Calculated properties

indium gallium oxide (amorphous, 1 In per 2 Ga), Ga atom (bonded to 5 O; 3.56 Å from the defect) at interstitial H (charge +1; as a hydroxyl; nearest metals Ga at 2.3 Å, Ga at 2.4 Å, In at 2.8 Å, Ga at 3.0 Å and Ga at 3.0 Å)
functional: LAK on r²SCAN geometries
remark: such values missed their lab check; a learned potential made the glass; the sign means little, as η is near 1
quadrupole interaction constant C_Q of the ⁷¹Ga nucleus: 9.5 MHz

polar orthorhombic Hf$_{0.5}$Zr$_{0.5}$O$_2$ with Ti substituting for 12.5% of the cations, single-domain (111) epitaxial film at +2% in-plane biaxial strain, single Hf$_{14}$Zr$_{14}$Ti$_4$O$_{64}$ SQS, 1 ∥ long axis, 3 ∥ polarization defined relative to the fluorite phase
functional: GGA-PBEsol
remark: not checked against measurements
e$_{33}$: -3.70 C m⁻²
e$_{31}$: -6.80 C m⁻²
e$_{32}$: -4.54 C m⁻²
e$_{15}$: -1.22 C m⁻²
e$_{24}$: 0.62 C m⁻²